Calculated properties

Crystal  Space group  System  Theory  Result
(01-15) InLaOP surface  R-3m, rhombohedral  outermost layer O, subsurface In  DFT-r2SCAN  outward relaxation of surface O atoms relative to the slab center -0.24 Å
(110) AsBiIn2 surface  I-42d, tetragonal  outermost layer In, subsurface BiAs  r2SCAN+rVV10  outward relaxation of surface In atoms relative to the slab center -0.66 Å
(100) Ag2SSnTe2 surface  Cmc21, orthorhombic  outermost layer Te, subsurface Ag  r2SCAN+rVV10  outward relaxation of surface Te atoms relative to the slab center 0.05 Å
CaB2O4  Pbcn  (001) surface, ending in O over B  DFT-r2SCAN  outward relaxation of surface O atoms relative to the slab center -0.24 Å
(101) SbSmTe surface  P4/nmm, tetragonal  outermost layer Te, subsurface Sb  r2SCAN+rVV10  outward relaxation of surface Te atoms relative to the slab center 0.09 Å
(011) AgCu7 surface  Pmmm, orthorhombic  outermost layer half a plane of Cu, subsurface Cu, Cu, Cu and Ag  DFT-r2SCAN  outward relaxation of surface Cu atoms relative to the slab center -0.18 Å
(001) CLa2Si2W2 surface  C2/m, monoclinic  outermost layer LaSi, subsurface W  DFT-r2SCAN  outward relaxation of surface La atoms relative to the slab center 0.03 Å; outward relaxation of surface Si atoms relative to the slab center -0.06 Å
(100) CO3Tl2 surface  C2/m, monoclinic  outermost layer Tl, subsurface Tl and CO3  r2SCAN+rVV10  outward relaxation of surface Tl atoms relative to the slab center -0.05 Å
(103) Ba2F6Ni surface  I4/mmm, tetragonal  outermost layer half a plane of F, subsurface F and F  r2SCAN+U  outward relaxation of surface F atoms relative to the slab center -0.38 Å
(101) Al2Ti surface  I41/amd, tetragonal  outermost layer Al, subsurface Al, Al and Ti  DFT-r2SCAN  outward relaxation of surface Al atoms relative to the slab center -0.15 Å
PaC2  I4/mmm  (110) surface, ending in PaC2 over PaC2  DFT-r2SCAN  outward relaxation of surface C atoms relative to the slab center 0.02 Å; outward relaxation of surface Pa atoms relative to the slab center -0.14 Å
(110) Si3V5 surface  I4/mcm, tetragonal  outermost layer half a plane of Si, subsurface 2 V  DFT-r2SCAN  outward relaxation of surface Si atoms relative to the slab center 0.01 Å
(010) Cu2Nb8O21 surface  C2/m, monoclinic  outermost layer half a plane of Cu, subsurface 6 O  DFT-r2SCAN  outward relaxation of surface Cu atoms relative to the slab center -1.08 Å
(111) C-type Lu2O3 surface  -  outermost layer 3 O, subsurface 3 O and 3 O  DFT-r2SCAN  outward relaxation of surface O atoms relative to the slab center -0.06 Å
C12H8N4S4Zn  C2/c  (110) surface, ending in H over S (out of CS), S, C (out of CS), S and C  r2SCAN+rVV10  outward relaxation of surface H atoms relative to the slab center -0.15 Å
(111) CsCl-type GaRh surface  -  outermost layer half a plane of Rh, subsurface Ga  DFT-r2SCAN  outward relaxation of surface Rh atoms relative to the slab center -0.32 Å
(112) Al6CrTi surface  P4/mmm, tetragonal  outermost layer Al6CrTi, subsurface Al6CrTi  DFT-r2SCAN  outward relaxation of surface Ti atoms relative to the slab center -0.07 Å; outward relaxation of surface Cr atoms relative to the slab center -0.03 Å
(111) beta-P4Ru surface  P-1, triclinic  outermost layer P, subsurface P and Ru  DFT-r2SCAN  outward relaxation of surface P atoms relative to the slab center 0.03 Å
(011) Rb2C6O4Br2·2H2O surface  P21/c, monoclinic  outermost layer H, subsurface Rb  r2SCAN+rVV10  outward relaxation of surface H atoms relative to the slab center -0.03 Å
(101) Ba4Ca4Sr surface  I4/mmm, tetragonal  outermost layer 2 Ca, subsurface Ba  DFT-r2SCAN  outward relaxation of surface Ca atoms relative to the slab center -0.35 Å
(103) Fe2Ge2Yb surface  I4/mmm, tetragonal  outermost layer Fe, subsurface Ge  DFT-r2SCAN  outward relaxation of surface Fe atoms relative to the slab center -0.47 Å
HfO2  Pca21  (210) surface, ending in HfO over HfO and O  DFT-r2SCAN  outward relaxation of surface Hf atoms relative to the slab center -0.70 Å; outward relaxation of surface O atoms relative to the slab center 0.12 Å
(100) AlGePSr2 surface  P21/m, monoclinic  outermost layer SrP, subsurface Sr  r2SCAN+rVV10  outward relaxation of surface Sr atoms relative to the slab center -0.19 Å; outward relaxation of surface P atoms relative to the slab center 0.17 Å
(010) H2NaO8P2Sc surface  Cc, monoclinic  outermost layer HO, subsurface 2 O, O, H, half a plane of P, PO, O and HO  DFT-r2SCAN  outward relaxation of surface H atoms relative to the slab center 0.69 Å; outward relaxation of surface O atoms relative to the slab center 0.19 Å
(110) L21 Co2GaHf surface  -  outermost layer Co2GaHf, subsurface Co2GaHf  DFT-r2SCAN  outward relaxation of surface Co atoms relative to the slab center -0.05 Å; outward relaxation of surface Hf atoms relative to the slab center 0.02 Å; outward relaxation of surface Ga atoms relative to the slab center 0.00 Å
(10-11) Ag2BaS2 surface  P-3m1, trigonal  outermost layer Ag, subsurface S  DFT-r2SCAN  outward relaxation of surface Ag atoms relative to the slab center -0.80 Å
(10-10) AlCoDy3S7 surface  P63, hexagonal  outermost layer half a plane of Co, subsurface S, S, S, Dy, Dy, S, AlS, Dy, S, S, S, S, Dy, AlS, S, Dy, Dy, S, S, S and 2 Co  DFT-r2SCAN  outward relaxation of surface Co atoms relative to the slab center -0.67 Å
(031) B2FLi6O6Rb surface  Pnma, orthorhombic  outermost layer 0.5 F (out of Li2B2O2F), subsurface half a plane of Rb, 0.5 Li (out of 2 Li), 1.5 Li (out of 2 Li), half a plane of Rb, O, LiO, O, Li2B2O2F0.5 (out of Li2B2O2F) and LiO  DFT-r2SCAN  outward relaxation of surface F atoms relative to the slab center -0.38 Å
SrCu2Sb2  P4/nmm  (112) surface, ending in CuSb over Sr2Cu2Sb2  DFT-r2SCAN  outward relaxation of surface Cu atoms relative to the slab center -0.39 Å; outward relaxation of surface Sb atoms relative to the slab center 0.01 Å
MnRh  Pm-3m  (110) surface, ending in MnRh over MnRh  DFT-r2SCAN  outward relaxation of surface Mn atoms relative to the slab center 0.07 Å; outward relaxation of surface Rh atoms relative to the slab center -0.13 Å
PbNiF6  R-3  (01-12) surface, ending in F over 2 F  r2SCAN+U  outward relaxation of surface F atoms relative to the slab center 0.00 Å
MgGaN  P4/nmm  (100) surface, ending in half a plane of MgGaN over MgGaN  DFT-r2SCAN  outward relaxation of surface Mg atoms relative to the slab center -0.32 Å; outward relaxation of surface Ga atoms relative to the slab center 0.00 Å; outward relaxation of surface N atoms relative to the slab center -0.28 Å